First-principles data

According to r2SCAN, Si solute at the Σ3 (111)[11̄0] STGB in fcc Ir (most favorable segregation site, 1 solute per 0.77 nm²) has a d_min(Si-Ir) at the Si solute of 2.67 Å, a Q_Bader(Si solute) of 1.03 e and a Voronoi volume of the Si solute of 13.8 Å3.